DFT results

Pt$_4$Ti$_2$HfSb$_4$ (I$\bar{4}$2m, #121), (0 0 1) surface, top layer half a plane of Pt, then Sb, from the bulk band edges by r2SCAN meta-GGA => VBM depth below vacuum 4.71 eV
C$_4$H$_8$CuN$_4$O$_8$ (C2/c, #15), (1 0 0) surface, top layer H$_2$O$_3$, then N and O, from the bulk band edges by r²SCAN+rVV10 => VBM depth below vacuum 6.75 eV
C7H9Cl4Hg2NO (P-1), (010) surface, ending in H (out of CNH2) over H, C (out of 3 C), half a plane of C, H, H, CH, half a plane of C, 2 C (out of 3 C), H, CNH (out of CNH2) and O, from the bulk band edges by r²SCAN+rVV10 => VBM depth below vacuum 5.31 eV
CuAu-I AlInAs$_2$, Al_In + In_Al antisite pair, charge: 0 by r²SCAN+rVV10 => defect formation energy E$_{form}$ of a closely spaced antisite pair -0.06 eV
AuBaS$_6$ (P$\bar{1}$, #2) by r²SCAN+rVV10 => electron affinity of an isolated layer 5.50 eV, vertical distance between the top and bottom atoms of a layer 3.82 Å, d$_{interlayer}$ (bulk) 5.73 Å, minimum interlayer atom–atom distance 3.15 Å
Ti$_4$Bi$_2$O$_{11}$ (C2/m, #12), (0 1 0) surface, top layer Ti4Bi2O11, then Ti4Bi2O11 by r2SCAN meta-GGA => perpendicular relaxation of the outermost titanium atoms away from the slab's central plane -0.12 Å, perpendicular relaxation of the outermost bismuth atoms away from the slab's central plane -0.21 Å
CsCl-type RhFe, (1 1 1) surface, top layer half a plane of Fe, then Rh by r2SCAN meta-GGA => work function Φ 4.11 eV
triclinic Bi3IrO7 (P-1, no. 2), neutral Bi vacancy, Bi-rich chemical potentials, position 2i, (x, y, z) = (0.24, 0.56, 0.36) by r2SCAN meta-GGA => unrelaxed E$_{form}$ 6.15 eV, ΔM$_{net}$ 0.3 Bohr magnetons